Calculated properties

crystal	space group	case	functional	remark	calculated energy band gap [eV]	measured
KBaSb	F-43m	-	HSE06	-	1.7	-
K3LuBr6	C2/m	-	HSE06	-	5.5	-
HfCo2Ga	Fm-3m	-3% uniaxial strain along [111]	HSE12	-	0.0	-
BaI2	I4/mmm	-	HSE06+D3	-	4.5	-
AlBNAs	Pmm2	cell parameters taken from AlBNP	HISS+SOC	-	0.0	-
Ba3CaTe4	Cmmm	+2% (001) biaxial strain	PBEsol	-	1.4	-
NbMoV4	I-4m2	-	LDA	-	0.0	-
CaHfPt2	P4/mmm	on the lattice of CaHfNi2	r2SCAN	-	0.0	-
RbSrH2F	P4/mmm	-	HSE06	-	3.7	-
HfV2S4Se2	P-3m1	cell parameters taken from HfZr2S4Se2	r2SCAN	-	0.0	-
BaMn2Bi2	I4/mmm	-	HSE06	-	0.7	-
BeAg2SnTe4	I-42m	-	HSE06	doubtful	0.4	-
zinc(II) selenide (ZnSe)	R3m	+1% (0001) biaxial strain	MS1	-	1.6	unstrained ZnSe (F-43m): band gap 2.8 eV (bulk)
SnPtS2Se2	C2/m	+1.6% [001] uniaxial strain	HSE06+D3(BJ)	-	0.8	-
PbMgSSe	P-4m2	-	evGW0@r2SCAN	-	1.8	-
MgGeP2O8	C2/m	+1% [001] uniaxial strain	B3PW91	-	5.8	-
NiAs-type PtSn	-	+0.75% (0001) biaxial strain	r2SCAN	-	0.0	unstrained PtSn (B8_1, P63/mmc): band gap 0 eV (a metal, no gap)
NbRh3Ge2	P4/mmm	-	HSE06	-	0.0	-
GaTe	Fmm2	on the lattice of AlTe	HSE06+D3(BJ)	-	1.2	unstrained GaTe (C2/m): band gap 1.66 eV (298 K)
wurtzite beryllia	-	-	LDA	-	7.7	band gap 10.2 eV (bromellite)
bismuth oxyselenide (Bi2O2Se)	I4/mmm	-	HSE06	-	1.2	-
LuPtP	P-6m2	-	r2SCAN	-	0.0	-
Zn4O3S	I-42m	at 12 GPa	HISS	-	3.4	-
Pt2Ge2TeS	P21	at 10 GPa	PBE0-1/3+SOC	-	1.9	-